| Compound | System | Functional | E_surf [J/m2] |
|---|---|---|---|
| C40 NbGe₂ | (101̄1) surface | r2SCAN meta-GGA | 1.5 |